Computed values

Within r2SCAN+U, MnInB2O6 (P-1) (evaluated at temperature T = 600 K) is found to have a lattice thermal conductivity κ_L in the a direction of 7.1 W/(m K), a phonon thermal conductivity along b of 5.8 W/(m K) and a lattice thermal conductivity along [001] of 5.3 W/(m K).